First-principles data

Task: estimate the MACE-MPA-0 (machine-learned potential) result for AlIr₂TiY (I4̄m2, tetragonal).
Answer: lowest zone-center optical phonon frequency (negative if imaginary) 95.18 cm⁻¹